Lanthanum incorporated on the barium sublattice in monoclinic Ba5SnTe6 [C2/m] (site 2a at 0 0 0) was studied in r2SCAN+rVV10 with HSE06 band edges, where its donor level (+/0) above E_v equals 2.29 eV and its donor level (+/0) below E_c equals 0.01 eV.
the monoclinic Sc4TeSe (0 0 1) surface [P2_1/m] (Te-terminated, with Sc beneath) was studied in DFT-r2SCAN, where its tensile surface stress τ averaged over in-plane directions equals 0.1 N/m.
Within r2SCAN with HSE06 band edges, filled skutterudite CeFe4P12 (remark: only lower bounds) is found to have a Fermi-level limit for hole doping measured upward from the top of the valence band of -0.11 eV and an n-type doping limit below the CBM of 0.09 eV.
Within DFT-HSE06, magnesium incorporated on the samarium sublattice in rhombohedral RbSmO2 [R-3m] (remark: 4f levels left out) is found to have a double donor level (2+/+) above E_v of 0.75 eV, a double donor level (2+/+) below E_c of 4.18 eV, a transition level (+/-) above E_v of 1.13 eV and a transition level (+/-) below E_c of 3.80 eV.
Within DFT-r2SCAN, the tetragonal IrGa3 (1 0 0) surface [P4_2/mnm] (terminated by half a plane of Ga, with 2 Ga and Ir beneath, from the bulk band edges) is found to have an IP of 4.42 eV.
Within DFT-r2SCAN, a neutral vacant vanadium site in hexagonal V5Ge3 [P6_3/mcm] (site 4d at 1/3 2/3 0, V-rich) is found to have an E_f of 1.59 eV.
Within r2SCAN+U, the tetragonal BaYFe2O5 (1 0 2) surface [P4/mmm] (terminated by half a plane of O, with O and O beneath) is found to have a displacement of surface oxygen atoms away from the middle of the slab of -0.20 Å.
Chromium incorporated on the yttrium sublattice in rhombohedral RbYS2 [R-3m] was studied in r2SCAN+rVV10 with HSE06 band edges (remark: further charges may be stable), where its photoluminescence linewidth at room temperature for recombination of a valence-band hole with the defect in charge state -1 equals 0.47 eV.
Hydrogen at an interstitial site in cubic Ca2NF [Fd-3m] was studied in DD-RSH-CAM, where its transition level (+/-) above E_v equals 1.98 eV and its transition level (+/-) below E_c equals 1.88 eV.
Nickel at an interstitial site in orthorhombic ZrO2 [Pca2_1] was studied in r2SCAN with HSE06 band edges (remark: further charges may be stable), where its transition level (4+/3+) above E_v equals 0.82 eV, its transition level (4+/3+) below E_c equals 4.67 eV, its triple donor level (3+/2+) above E_v equals 1.25 eV, its triple donor level (3+/2+) below E_c equals 4.25 eV, its double donor level (2+/+) above E_v equals 2.49 eV and its double donor level (2+/+) below E_c equals 3.00 eV.
Within DFT-r2SCAN, the (001) surface of Nb6Sn5 [Immm] (ending in Nb over Sn and, on the other side, ending in 2 Sn over 2 Nb) is found to have a surface energy averaged over both terminations of 1.63 J/m2 and an average of the principal surface stresses (mean of both faces, tension positive) of 1.4 N/m.
the hexagonal ErPdZn (0001) surface [P-62m] (Er3Pd-terminated, with Pd2Zn3 beneath) was studied in DFT-r2SCAN, where its WF equals 3.36 eV.